First-principles data

1. monoclinic In1 Pd2 Sn1 Sr1 in P2$_{1}$/m, no. 11: DFT-r2SCAN unscreened Drude plasma energy 4.88 eV, lowest of the three principal unscreened plasma energies 4.34 eV, energy of the lowest-lying plasmon 10.99 eV, −Re(ε)/Im(ε) at a wavelength of 633 nm 1.1, solar absorptance α$_{s}$ (opaque) 31 %, luminous transmittance T$_{lum}$ for a 10 nm thin film 44 %
2. orthorhombic Nb3 Ta1 W4 in Pmmm, no. 47: DFT-r2SCAN unscreened Drude plasma energy 7.79 eV, lowest of the three principal unscreened plasma energies 7.34 eV, energy of the lowest-lying plasmon 14.62 eV, −Re(ε)/Im(ε) at a wavelength of 633 nm 0.25, solar absorptance α$_{s}$ (opaque) 34 %, luminous transmittance T$_{lum}$ for a 10 nm thin film 24 %
3. LaPd9Zn3 in C2/m: DFT-r2SCAN unscreened Drude plasma energy 3.84 eV, lowest of the three principal unscreened plasma energies 3.42 eV, −Re(ε)/Im(ε) at a wavelength of 633 nm 0.13, solar absorptance α$_{s}$ (opaque) 40 %, luminous transmittance T$_{lum}$ for a 10 nm thin film 25 %, energy width ΔE of the hyperbolic window 0.00 eV
4. ZrPt in Pnma: DFT-r2SCAN unscreened Drude plasma energy 3.47 eV, lowest of the three principal unscreened plasma energies 3.05 eV, energy of the lowest-lying plasmon 13.73 eV, solar absorptance α$_{s}$ (opaque) 47 %, luminous transmittance T$_{lum}$ for a 10 nm thin film 24 %, energy width ΔE of the hyperbolic window 0.00 eV
5. monoclinic Al2 Mg7 Zn2 in C2/m, no. 12: DFT-r2SCAN unscreened Drude plasma energy 6.10 eV, lowest of the three principal unscreened plasma energies 5.65 eV, energy of the lowest-lying plasmon 12.07 eV, −Re(ε)/Im(ε) at a wavelength of 633 nm 1.8, solar absorptance α$_{s}$ (opaque) 15 %, luminous transmittance T$_{lum}$ for a 10 nm thin film 16 %
6. rhombohedral C2 Sc3 in R$\bar{3}$m, no. 166: r2SCAN+rVV10 unscreened Drude plasma energy 2.04 eV, lowest of the three principal unscreened plasma energies 0.34 eV, energy of the lowest-lying plasmon 6.55 eV, onset of interband transitions 0.53 eV, solar absorptance α$_{s}$ (opaque) 61 %, luminous transmittance T$_{lum}$ for a 10 nm thin film 34 %
7. ScRhIrAl in F-43m: DFT-r2SCAN unscreened Drude plasma energy 2.53 eV, energy of the lowest-lying plasmon 17.38 eV, −Re(ε)/Im(ε) at a wavelength of 633 nm 0.37, solar absorptance α$_{s}$ (opaque) 43 %, luminous transmittance T$_{lum}$ for a 10 nm thin film 36 %, mean interband ε″ (800–2500 nm) 49
8. Ca2Au2Al in C2/m: DFT-r2SCAN unscreened Drude plasma energy 3.71 eV, lowest of the three principal unscreened plasma energies 2.80 eV, energy of the lowest-lying plasmon 9.33 eV, −Re(ε)/Im(ε) at a wavelength of 633 nm 0.83, solar absorptance α$_{s}$ (opaque) 32 %, luminous transmittance T$_{lum}$ for a 10 nm thin film 36 %